Simulation summary

At the r²SCAN+rVV10 level, an individual Co atom on the (110) surface of Mo (remark: functionals disagree on its spin) shows a shortest distance to an Mo atom at the transition state of the lowest-barrier hop of 2.40 angstrom, a z_TS − z_top(clean) for the lowest-barrier hop of 1.92 angstrom, a Bader charge at the saddle point of the lowest-barrier hop of -0.16 e and a magnitude of the adatom's Hirshfeld magnetic moment (spin only) at the easiest hop's transition state of 2.02 Bohr magnetons.